Calculations on an O atom (bonded to 2 In and 2 Zn at 1.96 to 2.19 Å) in amorphous InGaZnO_x (In/Ga/Zn molar ratio 5/1/6) (pristine, quenched model 5) with LAK on r2SCAN geometries (remark: such values missed their lab check; a learned potential made the glass) yield a quadrupole coupling C_Q of ¹⁷O of -1.31 MHz.

Calculations on an O atom (bonded to 2 In and 1 Ga; 2.92 Å from the defect) at an O vacancy holding one H (charge -1; as H on metal; the missing O was bonded to 1 In, 2 Ga and 1 Zn; nearest metals In at 1.6 Å, Ga at 2.0 Å, Ga at 2.1 Å, Zn at 2.7 Å and Ga at 3.5 Å) in amorphous InGaZnO_x (In/Ga/Zn molar ratio 2/3/1) with HSE06 on r2SCAN geometries (remark: such values missed their lab check; a learned potential made the glass; it may ionize in a larger cell; metals trap two of the electrons, and in HSE06 such forms are almost never as stable as charge +1; the sign means little, as η is near 1) yield a quadrupole coupling C_Q of ¹⁷O of 4.57 MHz.

With HSE06 on r2SCAN geometries, we obtain for an O atom (bonded to 4 Zn; 2.73 Å from the defect) at interstitial H (charge -1; as H on metal; nearest metals Zn at 1.7 Å, Zn at 1.7 Å, Zn at 2.1 Å, Zn at 2.6 Å and In at 3.1 Å) in indium zinc oxide (amorphous, 1 In per 5 Zn) (remark: such values missed their lab check; a learned potential made the glass; usually not the lowest form at this charge; the sign means little, as η is near 1) a quadrupole coupling C_Q of ¹⁷O of 1.05 MHz.

Calculations on an O atom (bonded to 1 In, 1 Ga and 1 Zn at 1.81 to 2.12 Å) in amorphous InGaZnO_x (In/Ga/Zn molar ratio 1/4/1) (pristine, quenched model 6) with LAK on r2SCAN geometries (remark: such values missed their lab check; a learned potential made the glass) yield a quadrupole coupling C_Q of ¹⁷O of 5.12 MHz.

With LAK on r2SCAN geometries, we obtain for an O atom (neighbours Zn at 2.02 Å (which has 4 O), In at 2.15 Å (6 O), Zn at 2.16 Å (4 O), In at 2.26 Å (6 O); 3.03 Å from the defect) at interstitial H (charge -1; as H on metal; nearest metals Zn at 1.6 Å, Zn at 2.2 Å, Zn at 2.7 Å, In at 2.8 Å and Zn at 3.0 Å) in indium zinc oxide (amorphous, 2 In per 1 Zn) (remark: such values missed their lab check; a learned potential made the glass; usually not the lowest form at this charge; includes a lasting rearrangement of the glass) a quadrupole coupling C_Q of ¹⁷O of 3.44 MHz and a field-gradient asymmetry η of 0.44.

Calculations on an O atom (bonded to 4 In; 2.35 Å from the defect) at an O vacancy (charge +2; the missing O was bonded to 3 In and 1 Ga; nearest metals In at 2.1 Å, In at 2.2 Å, In at 2.6 Å, Ga at 2.6 Å and In at 3.6 Å) in indium gallium oxide (amorphous, 3 In per 1 Ga) with LAK on r2SCAN geometries (remark: such values missed their lab check; a learned potential made the glass) yield a quadrupole coupling C_Q of ¹⁷O of -1.10 MHz.

With r2SCAN with semicore states, we obtain for an O atom (bonded to 3 In at 2.05 to 2.15 Å) in indium zinc oxide (amorphous, 5 In per 1 Zn) (pristine, quenched model 6) (remark: such values missed their lab check; a learned potential made the glass) a quadrupole coupling C_Q of ¹⁷O of 4.27 MHz.

Calculations on an O atom (bonded to 3 Ga; 2.70 Å from the defect) at an O vacancy holding two H (charge 0; as two H on metals; the missing O was bonded to 3 Ga; nearest metals Ga at 1.9 Å, Ga at 2.0 Å, Ga at 2.1 Å, Ga at 3.7 Å and Ga at 3.9 Å) in indium gallium oxide (amorphous, 1 In per 5 Ga) with HSE06 on r2SCAN geometries (remark: such values missed their lab check; a learned potential made the glass) yield a quadrupole coupling C_Q of ¹⁷O of 6.16 MHz.

Calculations on an O atom (bonded to 2 In and 2 Zn; 2.87 Å from the defect) (the higher in coupling of 2 such) at an O vacancy holding one H (charge -1; as H on metal; the missing O was bonded to 2 In and 2 Zn; nearest metals Zn at 1.9 Å, In at 2.1 Å, Zn at 2.4 Å, In at 2.5 Å and Zn at 2.9 Å) in indium zinc oxide (amorphous, 1 In per 2 Zn) with HSE06 on r2SCAN geometries (remark: such values missed their lab check; a learned potential made the glass; it may ionize in a larger cell; metals trap two of the electrons, and in HSE06 such forms are almost never as stable as charge +1; includes a lasting rearrangement of the glass) yield a quadrupole coupling C_Q of ¹⁷O of 3.36 MHz.

With LAK on r2SCAN geometries, we obtain for an O atom (bonded to 2 In and 1 Ga at 1.87 to 2.20 Å) in indium gallium oxide (amorphous, 2 In per 1 Ga) (pristine, quenched model 5) (remark: such values missed their lab check; a learned potential made the glass) a quadrupole coupling C_Q of ¹⁷O of 3.81 MHz.

Calculations on an O atom (bonded to 2 In and 2 Zn; 3.87 Å from the defect) at an O vacancy holding one H (charge -1; as H on metal; the missing O was bonded to 1 Ga and 2 Zn; nearest metals Zn at 1.6 Å, Ga at 1.6 Å, Zn at 2.6 Å, Zn at 2.7 Å and Zn at 3.4 Å) in amorphous InGaZnO_x (In/Ga/Zn molar ratio 2/1/1) with DFT (r2SCAN) (remark: such values missed their lab check; a learned potential made the glass; it may ionize in a larger cell; metals trap two of the electrons, and in HSE06 such forms are almost never as stable as charge +1) yield a quadrupole coupling C_Q of ¹⁷O of 2.01 MHz and a field-gradient asymmetry η of 0.83.

Calculations on an O atom (of a hydroxyl; neighbours Ga at 1.86 Å (which has 4 O), Zn at 1.95 Å (4 O); H at 0.973 Å; 0.97 Å from the defect) at interstitial H (charge +1; as a hydroxyl; nearest metals Ga at 2.4 Å, Zn at 2.6 Å, Zn at 2.9 Å, Ga at 3.2 Å and Zn at 3.2 Å) in gallium zinc oxide (amorphous, 1 Ga per 1 Zn) with HSE06 on r2SCAN geometries (remark: such values missed their lab check; a learned potential made the glass; includes a lasting rearrangement of the glass) yield a quadrupole coupling C_Q of ¹⁷O of 7.53 MHz and a field-gradient asymmetry η of 0.75.

With HSE06 on r2SCAN geometries, we obtain for an O atom (bonded to 4 Zn; 2.92 Å from the defect) (the lower in coupling of 2 such) at an O vacancy holding one H (charge +1; as H on metal; the missing O was bonded to 5 Zn; nearest metals Zn at 1.9 Å, Zn at 2.3 Å, Zn at 2.3 Å, Zn at 2.4 Å and Zn at 2.7 Å) in gallium zinc oxide (amorphous, 1 Ga per 5 Zn) (remark: such values missed their lab check; a learned potential made the glass) a quadrupole coupling C_Q of ¹⁷O of -4.32 MHz.

Calculations on an O atom (bonded to 2 In and 1 Ga; 2.77 Å from the defect) at an O vacancy (charge 0; the missing O was bonded to 3 In and 1 Zn; nearest metals In at 1.8 Å, In at 2.1 Å, Zn at 2.4 Å, In at 2.4 Å and Ga at 2.9 Å) in amorphous In-Ga-Zn oxide (In:Ga:Zn = 3:1:1) with HSE06 on r2SCAN geometries (remark: such values missed their lab check; a learned potential made the glass) yield a quadrupole coupling C_Q of ¹⁷O of 5.70 MHz.

Calculations on an O atom (bonded to 3 In and 1 Zn; 3.78 Å from the defect) at an O vacancy with one H 3.7 Å away (charge +1; as H on metal; the missing O was bonded to 3 In and 1 Zn; the metals nearest to the vacant site are Zn at 1.6 Å, In at 2.1 Å, In at 2.6 Å, Zn at 3.0 Å and In at 3.0 Å) in amorphous In-Ga-Zn oxide (In:Ga:Zn = 5:1:3) with HSE06 on r2SCAN geometries (remark: such values missed their lab check; a learned potential made the glass) yield a quadrupole coupling C_Q of ¹⁷O of -1.48 MHz.

Calculations on an O atom (bonded to 3 In; 3.13 Å from the defect) at interstitial H (charge -1; as H on metal; nearest metals Ga at 1.6 Å, In at 2.8 Å, In at 3.1 Å, In at 3.3 Å and Ga at 3.3 Å) in amorphous InGaZnO_x (In/Ga/Zn molar ratio 4/1/1) with LAK on r2SCAN geometries (remark: such values missed their lab check; a learned potential made the glass; usually not the lowest form at this charge; the sign means little, as η is near 1) yield a quadrupole coupling C_Q of ¹⁷O of 4.90 MHz.

Calculations on an O atom (bonded to 1 In and 2 Ga; 2.65 Å from the defect) at interstitial H (charge -1; as a hydroxyl; nearest metals Ga at 2.3 Å, Ga at 2.6 Å, In at 2.6 Å, In at 2.9 Å and Ga at 3.1 Å) in amorphous In-Ga oxide (In:Ga = 1:1) with DFT (r2SCAN) (remark: such values missed their lab check; a learned potential made the glass; metals trap two of the electrons, and in HSE06 such forms are almost never as stable as charge +1; includes a lasting rearrangement of the glass) yield a quadrupole coupling C_Q of ¹⁷O of 5.00 MHz and a field-gradient asymmetry η of 0.45.

With DFT (r2SCAN), we obtain for an O atom (bonded to 1 In, 1 Ga and 1 Zn; 2.77 Å from the defect) at interstitial H (charge +1; as a hydroxyl; nearest metals Zn at 2.5 Å, Zn at 2.6 Å, Ga at 3.3 Å, Zn at 3.4 Å and In at 3.4 Å) in InGaZnO4 in a low-density amorphous state at 5.24 g/cm³ (remark: such values missed their lab check; a learned potential made the glass; includes a lasting rearrangement of the glass) a quadrupole coupling C_Q of ¹⁷O of 5.52 MHz and a field-gradient asymmetry η of 0.21.

With HSE06 on r2SCAN geometries, we obtain for an O atom (bonded to 3 In; 2.36 Å from the defect) at interstitial H (charge +1; as a hydroxyl; nearest metals In at 2.5 Å, In at 2.6 Å, In at 2.6 Å, In at 3.0 Å and In at 3.4 Å) in amorphous In2O3 (a-In2O3) (remark: such values missed their lab check; a learned potential made the glass; the sign means little, as η is near 1) a quadrupole coupling C_Q of ¹⁷O of 5.00 MHz.

With DFT (r2SCAN), we obtain for an O atom (bonded to 3 Ga; 2.86 Å from the defect) at an O vacancy (charge 0; the missing O was bonded to 3 Ga; nearest metals Ga at 1.6 Å, Ga at 1.6 Å, Ga at 2.7 Å, Ga at 3.1 Å and Ga at 3.6 Å) in amorphous Ga2O3 (remark: such values missed their lab check; a learned potential made the glass) a quadrupole coupling C_Q of ¹⁷O of 6.08 MHz and a field-gradient asymmetry η of 0.32.

With LAK on r2SCAN geometries, we obtain for an O atom (bonded to 1 Ga and 3 Zn at 1.89 to 2.12 Å) in gallium zinc oxide (amorphous, 2 Ga per 1 Zn) (pristine, quenched model 3) (remark: such values missed their lab check; a learned potential made the glass) a quadrupole coupling C_Q of ¹⁷O of -1.47 MHz.

Calculations on an O atom (bonded to 1 In, 1 Ga and 1 Zn; 2.55 Å from the defect) at interstitial H (charge -1; as a hydroxyl; nearest metals In at 2.5 Å, Zn at 2.6 Å, In at 2.7 Å, In at 2.7 Å and Zn at 2.8 Å) in amorphous InGaZnO_x (In/Ga/Zn molar ratio 1/2/1) with HSE06 on r2SCAN geometries (remark: such values missed their lab check; a learned potential made the glass; it may ionize in a larger cell; metals trap two of the electrons, and in HSE06 such forms are almost never as stable as charge +1; includes a lasting rearrangement of the glass; the sign means little, as η is near 1) yield a quadrupole coupling C_Q of ¹⁷O of 3.87 MHz.

Calculations on an O atom (bonded to 1 Ga and 3 Zn; 3.45 Å from the defect) at interstitial H (charge -1; as a hydroxyl; nearest metals Zn at 2.5 Å, Ga at 2.7 Å, Zn at 2.7 Å, In at 2.9 Å and In at 2.9 Å) in amorphous In-Ga-Zn oxide (In:Ga:Zn = 2:1:3) with HSE06 on r2SCAN geometries (remark: such values missed their lab check; a learned potential made the glass; it may ionize in a larger cell; metals trap two of the electrons, and in HSE06 such forms are almost never as stable as charge +1; includes a lasting rearrangement of the glass) yield a quadrupole coupling C_Q of ¹⁷O of -2.77 MHz.

With HSE06 on r2SCAN geometries, we obtain for an O atom (bonded to 3 Ga; to 1 In and 3 Ga without the defect; 2.57 Å from the defect) at interstitial H (charge -1; as H on metal; nearest metals Ga at 1.6 Å, In at 2.1 Å, Ga at 2.8 Å, Ga at 2.8 Å and Ga at 2.8 Å) in indium gallium oxide (amorphous, 1 In per 2 Ga) (remark: such values missed their lab check; a learned potential made the glass; usually not the lowest form at this charge) a quadrupole coupling C_Q of ¹⁷O of 4.28 MHz.